* ordered MgSe0.2S0.8 (R-3m): HSE06+D3 theoretical Eg 3.01 eV
* TiNb2C2 (C2/c): r2SCAN theoretical Eg 0.00 eV
* NiIn4Nb5O20 (P2/c): r2SCAN theoretical Eg 0.49 eV
* AgAu2NaO6Ti2 (C2): r2SCAN theoretical Eg 1.23 eV
* F6InLiRb2 (Fm-3m): DD-r2SCANH with spin-orbit coupling theoretical Eg 11.31 eV
* Cs6Li5AlAs2Te2Se2 (Pccm): HSE06 theoretical Eg 2.36 eV
* Mo26U (Im-3m): r2SCAN theoretical Eg 0.00 eV
* Cd2MgS4Zn (I-42m): DD-r2SCANH with spin-orbit coupling theoretical Eg 3.51 eV
* ordered Ga0.5Al0.5Sb (P-4m2): HSE06 theoretical Eg 1.40 eV
* Cs2O (I4/m): HSE06 theoretical Eg 1.16 eV; vs experiment: Cs2O (R-3m): band gap 2.0 eV (n-type)
* pyrochlore Dy2O7Ti2: r2SCAN (remark: 4f levels left out) theoretical Eg 3.28 eV
* Ba3AgTeO6F (P21/m): HSE06 theoretical Eg 2.53 eV